Calculated properties

BeF₂ in P4₂/m by r2SCAN0 => calculated smallest valence-to-conduction band separation at the same k-point 11.85 eV, calculated density 1.72 g/cc, energy relative to the most stable decomposition products 12 meV atom⁻¹ [measured: BeF2 (amorphous, vitreous): density = 2 g/cm³]